With HSE06, we obtain for an Ag-for-Pd substitution in Ca6 Ge1 Pd2 [P31m] (1 in 6) a substitution energy E_sub of 1.01 eV.

Calculations on a Si-for-Al substitution (site 2 of 2) in Al2 In4 N1 P5 [Pm] (1 in 4) with HSE06 yield a substitution energy E_sub of 1.67 eV.

Calculations on an In-for-Si substitution in Mg1 Na4 Se6 Si2 [C2] (1 in 4) with HSE06 (remark: doubtful: it includes the strain energy of another functional's geometry) yield a substitution energy E_sub of 1.34 eV.

Calculations on a P-for-Se substitution in Hf1 Se6 Sn2 [R-3] (1 in 24) with rVV10 yield a substitution energy E_sub of 1.51 eV.

Calculations on a Ga-for-Ge substitution (site 2 of 3) in Ge3 O8 Ti1 [Pmmm] (1 in 9) with PBEsol yield a substitution energy E_sub of 1.21 eV.

With r2SCAN+SOC, we obtain for an As-for-Ge substitution in Ca1 Ge1 Mg1 [Pnma] (1 in 8) (remark: doubtful: it includes the strain energy of another functional's geometry) a substitution energy E_sub of -0.74 eV.

With AM05, we obtain for an Al-for-Zn substitution in Ca1 Mg1 Y1 Zn1 [F-43m] (1 in 8) (remark: doubtful: it includes the strain energy of another functional's geometry) a substitution energy E_sub of -0.48 eV.

With MACE-MPA-0 (machine-learned potential), we obtain for a Sn-for-Ga substitution in Ga1 Ge1 La1 Rh2 [I4mm] (1 in 5) a substitution energy E_sub of 0.39 eV.

With vdW-DF3-opt1, we obtain for a Pd-for-Nb substitution in niobium tetratelluride (NbTe4) [C2/c] (1 in 6) (remark: doubtful) a substitution energy E_sub of 2.20 eV.

With PBEsol, we obtain for In substituting for Cu in CuPN2 [I-42d] (1 in 8) a substitution energy E_sub of 3.72 eV.

Calculations on a Bi-for-Te substitution in ordered W0.75Mo0.25S1.75Te0.25 [P3m1] (1 in 4) with mBEEF (remark: doubtful: it includes the strain energy of another functional's geometry) yield a substitution energy E_sub of 1.43 eV.

With r2SCAN, we obtain for S substituting for Cl (next to 1 Mg and 2 Mn) in a sheet of Mg2MnCl6 (1 in 18) a substitution energy E_sub of 2.27 eV.

With vdW-DF-C09, we obtain for a Mo-for-Mn substitution in Ge1 Mn1 Y1 [Pnma] (1 in 8) (remark: doubtful: it includes the strain energy of another functional's geometry) a substitution energy E_sub of 0.51 eV.

Calculations on Ir substituting for Co (site 2 of 3) in LuCo3 [C2/m] (1 in 27) with PBEsol yield a substitution energy E_sub of -0.31 eV.

With r2SCAN+rVV10, we obtain for a Co-for-Ni substitution in δ-Al3Ni2 (1 in 18) a substitution energy E_sub of 0.56 eV.

With r2SCAN, we obtain for a Sn-for-Sb substitution in ordered Ga0.25Al0.75Sb [I-42m] (1 in 20) (remark: doubtful) a substitution energy E_sub of 1.21 eV.

Calculations on a Bi-for-Te substitution in beryllium telluride (BeTe) [P42/mnm] (1 in 16) with PBEsol yield a substitution energy E_sub of 2.28 eV.

With r2SCAN+D3(BJ)-ATM, we obtain for an O-for-C substitution (site 1 of 2) in C3 P2 Ti5 [R-3m] (1 in 12) a substitution energy E_sub of -3.55 eV.

With vdW-DF3-opt1, we obtain for a Br-for-Te substitution (site 2 of 2) in Cd5 S4 Te2 Zn1 [P3m1] (1 in 8) (remark: doubtful: it includes the strain energy of another functional's geometry) a substitution energy E_sub of -0.46 eV.

With r2SCAN, we obtain for a Se-for-P substitution (site 4 of 6) in Al2 Ga1 P3 [Pm] (1 in 12) a substitution energy E_sub of 0.79 eV.

Calculations on a Mo-for-Zr substitution (next to 3 N) in C1 N1 Zr3 [R3m] (1 in 21) with HSE06 (remark: doubtful: it includes the strain energy of another functional's geometry) yield a substitution energy E_sub of 1.92 eV.

With MACE-MPA-0 (machine-learned potential), we obtain for a Si-for-Al substitution in Al1 Ga1 S2 Se1 [Cm] (1 in 6) a substitution energy E_sub of 1.62 eV.

With HSE06, we obtain for a Sn-for-Mg substitution in Ag4 Al2 Mg1 [R-3m] (1 in 4) a substitution energy E_sub of 1.37 eV.

Calculations on a Zr-for-Sb substitution (6-fold site) in Sb4 Te3 [R-3m] (1 in 16) with rev-vdW-DF2 (remark: doubtful: it includes the strain energy of another functional's geometry) yield a substitution energy E_sub of -1.27 eV.